Calculated properties

We ran hybrid DFT (HSE06) on interstitial H in amorphous In-Ga-Zn oxide (In:Ga:Zn = 2:3:1) (remark: a learned potential made the glass; the activation energy is too high, to judge by measurements) and found that its std. dev. over samples of the long-range hopping barrier from the deepest site, charge +1 is 0.10 eV.